First-principles data

TiN(111) having a complete layer of O at the next N positions with H on one O in three, as against amorphous SiO₂ with 4.1 OH/nm², initial uptake of tricarbonyl(trimethylenemethane)ruthenium after the inhibitor (dimethylamino)trimethylsilane (100 Pa; a layer with a one-molecule gap in each cell wherever it stays), p_precursor = 10 Pa by transition-state theory on optB88-vdW//r2SCAN+rVV10 (no better than guessing on published processes) (remark: r2SCAN+rVV10 missed its lab check on sticking probabilities; first steps on ideal surfaces, not a film's selectivity; one patch of a glass that a learned potential made; the reference surface relaxed to a lower form; the slab has a lower form; this approach missed its lab check on selectivity; uptake on SiO2 is rough; uptake on oxidised TiN is rough) -> base-10 logarithm of the oxidized-TiN-to-SiO₂ uptake rate ratio at 150 °C 3.1